Computed values

| formula | symmetry | case | method | remark | calculated band gap [eV] | experiment |
|---|---|---|---|---|---|---|
| TcPt₃O₆ | Cmmm | -3% (010) biaxial strain | rev-vdW-DF2 | - | 0.00 | - |
| HfZrTiSnS₈ | P2/m | - | HSE06 | - | 0.79 | - |
| Heusler TiRu₂Ga | - | - | PBEsol+DMFT | - | 0.00 | - |
| Ir₂Si | P6̄2m | - | LDA | - | 0.00 | - |
| SrCuS₂ | Cmcm | - | PBEsol+DMFT | - | 0.00 | - |
| MnP-type ZrTe | - | under an applied pressure of 2 GPa | HSE06 | - | 0.00 | - |
| CdNbF₆ | Fm3̄m | - | LDA | - | 0.00 | - |
| CrCoPd₆ | P4/mmm | - | MS-B86bl | not the ground state | 0.00 | - |
| ZnTa₂O₆ | C2 | - | LAK | - | 4.57 | ZnTa2O6 (Pbcn): band gap = 4.36 eV |
| Li₂ZnBr₂I₂ | P1 | +2% uniaxial deformation along [010], cell otherwise fixed | r2SCAN | - | 4.02 | - |
| Zn3Se2Te | P3m1 | - | r2SCAN | - | 1.04 | - |
| C₄₈H₂₀Cl₄ | P1̄ | - | rev-vdW-DF2 | - | 2.07 | - |
| AgCu₂I₄ | P4̄2m | - | vdW-DF3-opt2 | - | 0.00 | - |
| C8O4Se2 | Pnnm | at 0.5 GPa | revM11 | - | 7.10 | - |
| MgTaAu6 | P4/mmm | -2.4% biaxial strain in the (100) plane | r2SCAN | - | 0.00 | - |
| HfTiIr4Zn2 | I4mm | - | r2SCAN | - | 0.00 | - |